V$_2$ZnSe$_4$ (C2/m) (biaxial ε$_∥$ = +0.5%, (001) plane) was studied in PBEsol+DMFT, where its calculated band gap equals 0.00 eV.
Within HSE12s, AlInPSb (P2$_1$/m) (biaxial ε$_∥$ = -2%, (001) plane) is found to have a calculated band gap of 0.00 eV.
TaW$_2$S$_2$Se$_2$Te$_2$ (P3m1) was studied in HLE17, where its calculated band gap equals 0.00 eV.
BeMnS2 (I-42d) (at 3 GPa) was studied in PBEsol+DMFT, where its calculated band gap equals 3.01 eV.